Simulation summary

According to HSE, chromium in an interstitial position (Cr(i)) in rhombohedral bismuth triselenide (remark: a lower state may be missing; spin-orbit coupling matters here, and is left out; less sure for a partly filled d or f shell; a charge may not be stable; this method missed its lab check) has a transition level above valence band (+3/+2) of 0.23 eV and a transition level below conduction band (+3/+2) of 0.61 eV.

According to rev-vdW-DF2//r2SCAN+rVV10, the reaction HF(g) → HF(surface, split or whole) on hydroxylated monoclinic ZrO2(001), with 7.5 bridging OH per nm², after adsorbing 7.5 HF per nm² (1.07 nm² cell) (remark: not checked against measurements; a rebuilt layer, which a real surface needn't reach) has a mean reaction energy (from zero up to this coverage) of -1.30 eV and a mean reaction energy (from 5.6 per nm² up to this coverage) of -1.17 eV.

At the GGA-PBEsol level, interstitial Al in zinc-blende BP (space group F-43m) (charge +2, 1 unpaired electron) (remark: from a small supercell, whose images affect the defect strongly) shows a distance from Al to B (the 4 nearest B) of 2.05 Å and a distance from Al to P (the 6 nearest P) of 2.38 Å.

At the HSE level, a P vacancy near the HfO2/In-terminated InP(001) interface (2.0 Å into the InP from interface 2, the lower cation-terminated (001) face of InP against HfO2, at a site bonded to 4 In) (remark: one site in one model; one charge is only metastable; the defect moves or rebonds away from this site; includes a wider rearrangement of the stack; not converged with the cell's size; this method missed its lab check; includes rebonding) shows a mass-weighted displacement ΔQ between the charge states (-1/-3) of 33.6 amu^½ Å.

According to r2SCAN on r2SCAN+rVV10 geometries, intact adsorbed SiH2I2 on bare GaN(10-10) (coverage 1.01 per nm²) (remark: at best metastable, as a reacted form is lower) has a shift of the vacuum level by the adsorbate (relative to the adsorbate-free surface) of -1.05 eV.

According to r2SCAN+rVV10//rev-vdW-DF2, the bond-breaking step CH3CH2I* → C2H5* + I* on chlorine-precovered iridium (111), 7.8 Cl nm⁻² (supercell area of 1.03 nm²) (remark: the same calculation in rev-vdW-DF2 missed its lab check on clean surfaces' barriers; the layer rearranges into a higher form than its reference, and a lower one may exist; the barrier may be too high, as the path starts above the reactants' lowest state; the search may have missed a lower arrangement of the layer; a lower path, on which other bonds change too, may exist) has a reverse activation barrier from the separately adsorbed products of 2.10 eV.

At the RPBE on r2SCAN geometries level, an extra P atom in amorphous Ti37Al27C36 (relaxed from the largest voids, mean over sites) (remark: the same calculation in r2SCAN missed its lab check; a learned potential made the glass; an estimate, as the glass settled further at some sites; single hops understate the barrier to diffusion) shows a solution energy at the easiest hop's saddle (against bulk P) of 0.60 eV.

At the binary-encounter-Bethe (BEB) theory on G0W0 levels//ωB97X-D3(BJ) level, gaseous SnMeEt (name: ethyl(methyl)tin) (remark: not checked against measurements) shows a total electron-impact ionization cross section at 50 eV of 14.3 Å², a total electron-impact ionization cross section at 70 eV of 14.5 Å², a total electron-impact ionization cross section at 100 eV of 13.6 Å², a total electron-impact ionization cross section at 200 eV of 10.2 Å², a total electron-impact ionization cross section at 500 eV of 5.75 Å² and a total electron-impact ionization cross section at 1000 eV of 3.43 Å².

According to HISS, a platinum substitutional on aluminum (PtAl) in wurtzite aluminium nitride (space group P63mc) (N↑ − N↓ equivalent to 2 μB at q = -1 and 1 μB at q = -2) (remark: such values missed their lab check) has a relaxation energy (charge -1, from the geometry of charge -2) of 0.88 eV, a Huang Rhys factor (charge -1, from the geometry of charge -2) of 48, an effective phonon energy (charge -1, along the -1/-2 configuration coordinate) of 15 meV, a relaxation energy (charge -2, from the geometry of charge -1) of 0.78 eV, a Huang Rhys factor (charge -2, from the geometry of charge -1) of 38 and an effective phonon energy (charge -2, along the -1/-2 configuration coordinate) of 16 meV.

At the LC-ωPBE-D3(BJ)/SMD//B3LYP-D4 level, the wet chemical oxidation of the Ga-As bond in GaAs (cluster model Ga(OH)2(H2O)-AsH2) by aqueous Br2 (stepwise oxidation mechanism, 3 additional explicit waters, etchant concentration 1 mol/L) (remark: this method missed its lab check; rough, as its top isn't a saddle; the metal has fewer neighbors than in many solids, so may react far more easily than its film; the metal may hold too few waters; ωB97M-V's barriers on metals are below measured ones) shows a Gibbs energy barrier at 25 °C (largest rise from the reactants or any minimum reached first) of 18.2 kJ/mol and a log10 of the Eyring rate per bond in s⁻¹ (25 °C, 1 mol/L of etchant) of 9.6.

According to r2SCAN-D4//ωB97X-D3(BJ), the gas-phase oxidative addition of H2O to Cu(acac) giving CuH(acac)(OH) (acac: acetylacetonate) (remark: the same calculation in ωB97M-V missed its lab check on activation energies) has an activation enthalpy at 298 K (from separated reactants, singlet path) of 30.5 kJ/mol.

According to GGA-PBEsol, the band of the N-H stretch of weakly hydrogen-bonded NH bonded to two Si (2 modes per cell) at the reacting site before the step Ru(chd)(CO)3 → Ru(chd)(CO)2* + CO (chd = 1,3-cyclohexadiene) on (0001) face of beta-Si3N4 carrying 6.0 NH2 sites and 6.0 NH sites per nm² (1.5 nm² surface cell) (remark: not checked against measurements; rough, from few k-points) has an infrared intensity (per cell, summed over both in-plane directions) of 860 km/mol.

According to transition-state theory on r2SCAN+rVV10, a single Mg adatom at a close-packed step of W(110) (remark: this method missed its lab check on barriers; the slab's magnetism may be an artefact) has a rate per path of descending the step by a hop (25 °C) of 280 s⁻¹, a rate per path of descending the step by a hop (100 °C) of 31000 s⁻¹, a rate per path of descending the step by a hop (250 °C) of 6.5e+06 s⁻¹ and a rate per path of descending the step by a hop (400 °C) of 1.3e+08 s⁻¹.

At the HSE06 on r2SCAN+rVV10 geometries level, parallel bilayer of ZnBr2 in the CdI2 structure on PtSe2, stacking AbC–BcA (anion positions in capital letters, lowest plane first, strained to remove the lattice mismatch) (remark: not checked against measurements) shows a valence band maximum relative to the vacuum above (at Γ) of -6.000 eV, a share of the valence band maximum on layer 1 from the bottom of 100 %, a share of the valence band maximum on layer 2 from the bottom of 0.00 %, a conduction band minimum relative to the vacuum above (at 0.44 of the way from Γ to M) of -4.042 eV, a share of the conduction band minimum on layer 1 from the bottom of 98 % and a share of the conduction band minimum on layer 2 from the bottom of 2 %.

According to r²SCAN, Ag substituting for Ir at the Σ3 (111)[1-10] symmetric tilt grain boundary in IrAl with the CsCl structure (1 solute atom per 0.62 nm²) (remark: not checked against measurements; the fracture surfaces are metastable; the host has moments that may be an artifact) has a Rice-Wang change in the work of separation per solute atom (negative if embrittling) (solute at its most stable site on either fracture surface) of -2.12 eV, a change in the work of separation per area (solute at its most stable site on either fracture surface) of -0.55 J/m² and a free-surface segregation energy from a substitutional site in bulk IrAl (negative if bound) (solute at its most stable site on either fracture surface) of -3.06 eV.

According to RPBE//rev-vdW-DF2, the reaction HfHCpCl2* → HfCpCl2* + H* on Hf/N-terminated HfN(100) has an activation barrier from the adsorbed reactant of 1.00 eV.